Simulation summary

1. Ba3PbBr8 (space group I4/mmm, no. 139): r2SCAN meta-GGA V/N 37.1 Å^3/atom
2. Ti5Si3O (space group P63/mcm, no. 193): r2SCAN meta-GGA V/N 13.5 Å^3/atom